DFT results

## amorphous InGaZnO4, In atom (bonded to 5 O; 2.10 Å from the defect) at an O vacancy (charge +2; the missing O was bonded to 1 In, 1 Ga and 1 Zn; nearest metals In at 2.1 Å, Zn at 2.2 Å, Ga at 2.4 Å, Zn at 2.9 Å and Zn at 3.0 Å)
LAK on r²SCAN geometries results
remark: such values missed their lab check, which had only other elements; a learned potential made the glass
QCC C_Q for In-115: -216 MHz